r²SCAN predicts that TiAuB [Cmcm] has a lowest Γ-point phonon frequency excluding acoustic modes (imaginary reported as negative) of 100.8 1/cm.

GGA-PBEsol gives TaNi₂P₂ [No. 164] a lowest Γ-point phonon frequency excluding acoustic modes (imaginary reported as negative) of 145.5 1/cm, an ab-plane electron-phonon resistivity at room temperature of 24.78 μΩ cm, a 300 K lattice-scattering resistivity along c of 18.36 μΩ cm, a total EPC strength λ of 0.454 and an electron mean free path λ (300 K) of 4.845 nm.

MACE-MPA-0 (machine-learned potential) predicts that MgHfGa₂ [No. 123] has a lowest Γ-point phonon frequency excluding acoustic modes (imaginary reported as negative) of 109.1 1/cm.

GGA-PBEsol gives Pb₃CdSe₄ [No. 12] ((010) biaxial strain, ε_∥ = -2.25%, ε_⊥ = 0) a lowest Γ-point phonon frequency excluding acoustic modes (imaginary reported as negative) of 50.58 1/cm.

GGA-PBEsol predicts that cooperite (platinum(II) sulfide) ((100) in-plane biaxial strain of -3%) has a lowest Γ-point phonon frequency excluding acoustic modes (imaginary reported as negative) of 107.3 1/cm.

PET-OMAD-S (machine-learned potential) gives Ta₄Nb₄NiPd₃ [No. 107] a lowest Γ-point phonon frequency excluding acoustic modes (imaginary reported as negative) of 49.26 1/cm.

r²SCAN predicts that Rh₂PtCu₃ [No. 38] has a lowest Γ-point phonon frequency excluding acoustic modes (imaginary reported as negative) of 112.0 1/cm.

EAM (force field) predicts that WMo₂ [No. 2] ((010) biaxial strain, ε_∥ = +3%, ε_⊥ = 0) has a lowest Γ-point phonon frequency excluding acoustic modes (imaginary reported as negative) of 109.8 1/cm.

GGA-PBEsol predicts that LaNiGa₃ [No. 119] has a lowest Γ-point phonon frequency excluding acoustic modes (imaginary reported as negative) of 25.85 1/cm.

r²SCAN predicts that Sc₄Ga₃N₇ [No. 160] (fixed Sc₄In₃N₇ cell) has a lowest Γ-point phonon frequency excluding acoustic modes (imaginary reported as negative) of -234.0 1/cm, an average ε_∞ of 9.338 and a long-wavelength index of refraction (isotropic average) of 3.056.

GGA-PBEsol gives ordered KSnSe₂.₅S₀.₅ [No. 1] a lowest Γ-point phonon frequency excluding acoustic modes (imaginary reported as negative) of 45.61 1/cm.

HSE predicts that ZrGe (zirconium monogermanide) [No. 63] has a lowest Γ-point phonon frequency excluding acoustic modes (imaginary reported as negative) of 104.4 1/cm.

SevenNet-0 (machine-learned potential) predicts that NiPtSn₂ [No. 164] (fixed NiPtBi₂ cell) has a lowest Γ-point phonon frequency excluding acoustic modes (imaginary reported as negative) of 42.21 1/cm.

r²SCAN gives ZrVBi [No. 139] a lowest Γ-point phonon frequency excluding acoustic modes (imaginary reported as negative) of 77.64 1/cm.

GGA-PBEsol gives La₂LuAlO₆ [No. 14] a lowest Γ-point phonon frequency excluding acoustic modes (imaginary reported as negative) of 84.82 1/cm, an average ε_∞ of 4.803 and a long-wavelength index of refraction (isotropic average) of 2.192.

HSE gives BaAgAuF₆ [No. 5] (+4.5% shear deformation between [001] and [010]) a lowest Γ-point phonon frequency excluding acoustic modes (imaginary reported as negative) of 34.89 1/cm.